Calculated properties

| Crystal | Symmetry | System | Functional | Remark | Principal ¹⁷⁷Hf hyperfine value (smallest in size) [MHz] | Principal ¹⁷⁷Hf hyperfine value (middle in size) [MHz] | Principal ¹⁷⁷Hf hyperfine value (largest in size) [MHz] |
|---|---|---|---|---|---|---|---|
| monoclinic HfO2 | P21/c | Y–Li defect pair (Y_Hf–Li_i), charge -1, spin 1/2, about C1 symmetry, nucleus: Hf with 7 O at 2.04 to 2.26 Å, 3.64 Å from the atom with the most spin | DFT-HSE06 | hardly checked against measurements for such a metal; this charge is never the stable one; the orbital term is left out, and may be large; the isotropic part lacks core polarization | 12.0 | 12.8 | 13.5 |